Ru(0001) (clean surface), reaction [C2H3O2]* + HfCp(OMe)3 → OMe* + [C2H3O2]Hf(C5H5)(OMe)2* (HfCp(OMe)3 = (cyclopentadienyl)trimethoxohafnium) at a full inhibitor layer of acetic acid (bound by AcOH → C2H3O2* + ½ H2; 7.6 per nm²), less one molecule per cell,, 10 Pa gas pressure, 1.57 nm² cell by transition-state theory on optB88-vdW//r2SCAN+rVV10 (remark: not checked against measurements; from a constrained structure, not a true saddle; with estimated vibrations) → log10 of the rate constant of the reaction from the adsorbed state in s⁻¹ (250 °C) -0.5
a-SiO2 with a surface OH coverage of 4.1 per nm², reaction [C2F3O2]* + MoO2Cl2 → Cl* + [C2F3O2]MoO2Cl at a full inhibitor layer of CF3COOH (bound by CF3COOH + OH* → C2O2F3* + H2O; 3.4 per nm²), less one molecule per cell,, 10 Pa gas pressure, 1.45 nm² cell by transition-state theory on ωB97M-V//r2SCAN+rVV10 (remark: not checked against measurements; an unconfirmed saddle; one patch of a glass that a learned potential made; the slab has a lower form; with estimated vibrations) → log10 of the rate constant of the reaction from the adsorbed state in s⁻¹ (400 °C) 0.5
W(110) (clean surface), reaction AlMe2(OiPr) → AlC4H10O* + CH3* (AlMe2(OiPr) = isopropoxodimethylaluminium) at a full inhibitor layer of bis(dimethylamino)dimethylsilane (bound by SiMe2(NMe2)2 → SiC4H12N* + C2H6N*; 1.3 per nm²), less one molecule per cell,, 10 Pa gas pressure, 1.48 nm² cell by transition-state theory on optB88-vdW//r2SCAN+rVV10 (remark: not checked against measurements; with estimated vibrations) → log10 of the rate constant of the reaction from the adsorbed state in s⁻¹ (250 °C) 12.3
a-Si3N4 with 4.3 F/nm² and 4.3 NH/nm², reaction F* + MoCl5 → Cl* + MoFCl4, 10 Pa gas pressure, 1.16 nm² cell by transition-state theory on HSE06-D3(BJ)//r2SCAN+rVV10 (remark: r2SCAN+rVV10 missed its lab check on sticking probabilities; a lower path may exist; its edge-sharing tetrahedra may be unusually reactive; one patch of a glass that a learned potential made; the slab has a lower form; with estimated vibrations) → log10 of the rate constant of the reaction from the adsorbed state in s⁻¹ (250 °C) -1.3
Cu(111) (clean surface), reaction Hf(NMe2)4 → C8H23HfN4* + H* (by C-H scission; Hf(NMe2)4 = tetrakis(dimethylamido)hafnium) at a full inhibitor layer of benzenethiol (bound by PhSH → C6H5S* + ½ H2; 5.4 per nm²), less one molecule per cell,, 10 Pa gas pressure, 1.48 nm² cell by transition-state theory on optB88-vdW//r2SCAN+rVV10 (remark: not checked against measurements; a higher saddle may lie on the way; a surface atom is drawn up, over an unknown barrier; an unconfirmed saddle; the inhibitors move aside, over an unknown barrier; with estimated vibrations) → log10 of the rate constant of the reaction from the adsorbed state in s⁻¹ (250 °C) -16.6
a-Al2O3 with a surface OH coverage of 7.2 per nm², reaction O-[C2H5]* + MoO2Cl2 → O-MoO2Cl* + [C2H5]Cl at a full inhibitor layer of iodoethane (bound by EtI + H* → C2H5* + HI; 4.5 per nm²), 10 Pa gas pressure, 1.11 nm² cell by transition-state theory on ωB97M-V//r2SCAN+rVV10 (remark: not checked against measurements; from a constrained structure, not a true saddle; one patch of a glass that a learned potential made; the slab has a lower form; with estimated vibrations) → log10 of the rate constant of the reaction from the adsorbed state in s⁻¹ (400 °C) -1.0
TiN (100), bare, reaction MoCl5 → MoCl4* + Cl* at a full inhibitor layer of butanethiol (bound by BuSH → C4H9S* + ½ H2; 5.6 per nm²), less one molecule per cell,, 10 Pa gas pressure, 1.78 nm² cell by transition-state theory on rev-vdW-DF2//r2SCAN+rVV10 (remark: not checked against measurements; from a constrained structure, not a true saddle; other bonds change too; the adsorbed precursor is ionized, so this holds only at about one per cell; the inhibitors move aside, over an unknown barrier; the reference layer relaxed to a lower form; the top may be a constrained point on the way into the layer; with estimated vibrations) → log10 of the rate constant of the reaction from the adsorbed state in s⁻¹ (400 °C) 1.0
bare Mo(110), reaction AlMe2(OiPr) → AlMe2* + OiPr* (AlMe2(OiPr) = isopropoxodimethylaluminium), 1.12 nm² cell, gas at 10 Pa by transition-state theory on rev-vdW-DF2//r2SCAN+rVV10 (remark: this method missed its lab check on sticking probabilities; a lower path may exist; other bonds change too; with estimated vibrations) → log10 of the rate constant of the reaction from the adsorbed state in s⁻¹ (250 °C) 7.6
a-HfO2 with a surface OH coverage of 6.7 per nm², reaction O-H* + HfCp(NMe2)3 → O-Hf(C5H5)(NMe2)2* + HNMe2 (HfCp(NMe2)3 = (cyclopentadienyl)tris(dimethylamido)hafnium) at a full inhibitor layer of methanethiol (bound by MeSH + OH* → CH3S* + H2O; 3.3 per nm²), 10 Pa gas pressure, 1.19 nm² cell by transition-state theory on rev-vdW-DF2//r2SCAN+rVV10 (remark: not checked against measurements; a spectator ligand has slipped on or left its metal; one patch of a glass that a learned potential made; the top may be a constrained point on the way into the layer; with estimated vibrations) → log10 of the rate constant of the reaction from the adsorbed state in s⁻¹ (250 °C) -8.7
silicon (100) surface, 2×1 dimer reconstruction, with one hydrogen atom on each dimer atom, reaction MoCl5 → MoCl4* + Cl* (opening one of the surface's Si-Si bonds), 10 Pa gas pressure, 1.18 nm² cell by transition-state theory on optB88-vdW//r2SCAN+rVV10 (remark: r2SCAN+rVV10 missed its lab check on sticking probabilities; a lower path may exist; with estimated vibrations) → log10 of the rate constant of the reaction from the adsorbed state in s⁻¹ (250 °C) 0.0